Formula & Space group & System & Method & Reflectance at 589 nm [%] & Refractive index at 589 nm & Extinction coefficient at 589 nm & Refractive index at 193 nm & Extinction coefficient at 193 nm \\
\hline
Ag2 Ge1 Hg1 Se4 & Pmn2₁, orthorhombic & - & DFT (PBEsol) & 33.27 & 3.358 & 1.065 & 1.768 & 1.964 \\
Ag4 Ba2 Cu1 Ge3 & P4̄m2, tetragonal & biaxial ε∥ = +1%, (001) plane & DFT (PBEsol) & 56.20 & 2.128 & 3.107 & 1.125 & 1.792 \\
Au6InSn & Cmmm & - & rSCAN & 74.30 & 1.683 & 4.359 & 1.180 & 1.763 \\
As1 Ga1 Pt5 & P4/mmm, tetragonal & - & TPSS & 64.74 & 3.917 & 4.500 & 2.021 & 2.052 \\